{"compound": "MnRuSi₄", "space_group": "P4/mmm, no. 123", "system": "keeping the MnFeSi₄ lattice", "method": "WC", "DOS within ~0.2 eV of EF [states/eV per atom]": 0.463}
{"compound": "BiPTe₃", "space_group": "R3m, no. 160", "method": "rVV10", "atomic volume [Å3/atom]": 31.3}
{"compound": "Ca₂NiN₂", "space_group": "C2/m, no. 12", "system": "under uniaxial strain of +1% in the [010] direction", "method": "vdW-DF3-opt1", "DOS within ~0.2 eV of EF [states/eV per atom]": 0.362}
{"compound": "USi₂", "space_group": "I4₁/amd, no. 141", "method": "DFT-HSE06", "DOS within ~0.2 eV of EF [states/eV per atom]": 0.632}
{"compound": "TiIr₂Ga", "space_group": "I4/mmm, no. 139", "method": "PET-OMat-S (machine-learned potential)", "VRH shear modulus G [GPa]": 87.40, "Young's modulus (Voigt–Reuss–Hill average) [GPa]": 232.2, "elastic modulus C11 [GPa]": 307.8, "elastic modulus C12 [GPa]": 185.9, "elastic modulus C13 [GPa]": 188.7, "elastic modulus C33 [GPa]": 290.3}
{"compound": "In₂Sc₃BN₆", "space_group": "Pm, no. 6", "method": "MACE-MPA-0+D3(BJ) (machine-learned potential)", "lowest q = 0 optical phonon frequency ν_opt (minus sign if imaginary) [cm^-1]": -403.0}
{"compound": "ordered Sn₂NTe₀.₅Se₀.₅", "space_group": "P6̄m2, no. 187", "method": "PET-MAD-S 1.6 (machine-learned potential)", "formation energy from the elements [eV/atom]": 0.34}
{"compound": "Pd₉AuSn₂", "space_group": "P4/mmm, no. 123", "method": "HISS", "atomic volume [Å3/atom]": 15.8}
{"compound": "Cu₂Bi₂ZrO₄Se₂", "space_group": "I4/mmm, no. 139", "method": "HSE06+D3(BJ)", "remark": "doubtful: it includes the strain energy of another functional's geometry", "formation energy from the elements [eV/atom]": -1.52}
{"compound": "anti-ReO3 Cu₃N", "system": "shear strain of +3.6% between the [001] and [110] directions", "method": "GAM", "strain energy Es [meV atom⁻¹]": 0.812, "shearing stress (τ) [GPa]": 0.480}
{"compound": "MgMn₂O₄", "space_group": "Cmcm, no. 63", "method": "DFT-r2SCAN", "DOS within ~0.4 eV of EF [states/eV per atom]": 0.218, "near-EF spin polarization [%]": 90.37, "highest spin magnetic moment among all atomic sites [μB]": 3.790}
{"compound": "FeSi", "space_group": "Pm3̄m, no. 221", "method": "DFT-HSE06", "remark": "doubtful: the k-mesh, or the interpolation on it, may be too coarse", "DOS within ~0.2 eV of EF [states/eV per atom]": 0.046}
{"compound": "ZnGa3", "space_group": "P4/mmm", "system": "+1.5% uniaxial strain along [110]", "method": "r2SCAN+D3(BJ)", "DOS within ~0.2 eV of EF [states/eV per atom]": 0.369, "⟨vF⟩ [10⁵ m/s]": 12.75}
{"compound": "C12H12N2Te2", "space_group": "P-1", "system": "-1.2% uniaxial strain along [001]", "method": "rVV10", "remark": "doubtful: the cell may not be fully relaxed", "average electron effective mass [mₑ]": 1.00}
{"compound": "Fe4IrIn5", "space_group": "P4/mmm", "method": "DFT-r2SCAN", "remark": "doubtful: it includes the strain energy of another functional's geometry", "formation energy from the elements [eV/atom]": 0.27}
{"compound": "InAl₅P₂Sb₄", "space_group": "Cm, no. 8", "method": "PET-MAD-S 1.6 (machine-learned potential)", "lowest q = 0 optical phonon frequency ν_opt (minus sign if imaginary) [cm^-1]": 39.16}